Simulation summary

Crystal; Space group; Functional; Result
Sc3TiN4; Cmmm; r²SCAN; "minimum matching area on AlN(0001) within 2% lattice mismatch 17 Å²; misfit strain for the best simple lattice match to AlN(0001) 0.6 %"
Ti8W7; P42/mnm, No. 136; r²SCAN; minimum matching area on AlN(0001) within 2% lattice mismatch 217 Å²